Simulation summary

Calculations on gaseous CH3C(CH2)NC(CH3)NC(CH3)CH3 with PBE0-D3(BJ) yield a d_min(C-H) of 1.080 Å, a length of the longest C-H bond of 1.09 Å, a d_min(C-C) of 1.330 Å, a longest bonded C-C distance of 1.50 Å, a d_min(C-N) of 1.270 Å and a length of the longest C-N bond of 1.40 Å.

With harmonic transition-state theory on optB88-vdW//rev-vdW-DF2, we obtain for the reaction CH3CH2CH* → CH3CH2C* + H* on Si-terminated Mo3Si(110) (remark: the same calculation in rev-vdW-DF2 missed its lab check on barriers) a log10 kf(200 °C) in s⁻¹ of 9.4, a log10 kf(300 °C) in s⁻¹ of 10.0, a log10 kf(400 °C) in s⁻¹ of 10.5 and a log10 of the reverse rate constant in s⁻¹ at 300 °C, per site at unit coverages of 11.9.

With r2SCAN meta-GGA, we obtain for an O atom (bonded to 2 In and 1 Ga; to 2 In, 1 Ga and 1 Zn without the defect; 3.21 Å from the defect) at an O vacancy holding one H (charge -1; as H on metal; the missing O was bonded to 1 In and 3 Zn; nearest metals Zn at 1.7 Å, In at 2.0 Å, Zn at 2.3 Å, Zn at 3.1 Å and Zn at 3.2 Å) in low-density a-InGaZnO4 (ρ = 4.75 g/cm³) (remark: not checked against measurements; a learned potential made the glass; it may ionize in a larger cell; metals trap two of the electrons, and in HSE06 such forms are almost never as stable as charge +1; without the cell's charged background, about 0.2 eV higher per unit of positive charge; with the core hole its sign may differ) an initial-state oxygen 1s core-electron binding energy minus its mean value in the film without defects of 0.12 eV and an initial-state O 1s core-level shift (CLS) from the same atom's binding energy in the pristine structure of -0.01 eV.

Calculations on the point defect C_N in wurtzite aluminum nitride (space group P63mc) (charge 0, spin 1/2, about Cs symmetry, nucleus: Al with 3 N at 1.87 to 1.89 Å and 1 C at 2.03 Å, 2.03 Å from the atom with the most spin) with HSE06 hybrid DFT yield a quadrupole coupling constant CQ(²⁷Al) of 8.93 MHz, an asymmetry of the EFG tensor of 0.29, an integrated spin magnetization in the atom's Voronoi volume of 0.080 electrons, a local s-channel spin population (PAW-sphere projection) of 0.007 electrons, a p-projected spin magnetization within the atom's PAW sphere of 0.038 electrons and a Nd↑ − Nd↓ in the atom's PAW sphere of 0.015 electrons.

With r2SCAN meta-GGA, we obtain for the (11-20) IDB* in indium phosphide (space group P63mc) an expansion normal to the fault plane of 0.106 Å.

Calculations on the Ti-H pair (Ti on Al's site and interstitial H) in CuAl2 (space group I4/mcm) (θ phase structure, 96-site supercell, 3.49 Å apart, sharing no host neighbours, H beside 2 Al) with RPBE on rescaled r²SCAN geometries (remark: not checked against measurements; the interaction reaches far, so further shells and periodic images may matter) yield an Eb (positive if bound) of -0.045 eV.

Calculations on the point defect La_Ti in anatase titanium dioxide (space group I41/amd) with HSE06 hybrid DFT yield a nearest-neighbour distance dNN of La (neighbour: O), charge +3 of 2.19 Å, an off-centre displacement of the La atom at charge +3 of 0.50 Å, a nearest-neighbour distance dNN of La (neighbour: O), charge -1 of 2.20 Å and an off-centre displacement of the La atom at charge -1 of 0.05 Å.

Calculations on an As dangling bond (backed by one As, one Ga and one In) with added H near the interface of Al2O3 on As-terminated In0.5Ga0.5As(001) (d = 0.9 Å into In0.5Ga0.5As, interface 1: upper As-term. In0.5Ga0.5As(001)/Al2O3) with HSE06 hybrid DFT (remark: one site in one model; a lower structure may be missing; not checked against measurements) yield a defect passivation energy with a reservoir of H2 molecules and a mid-gap Fermi level in In0.5Ga0.5As (negative for an exothermic reaction) of -0.46 eV.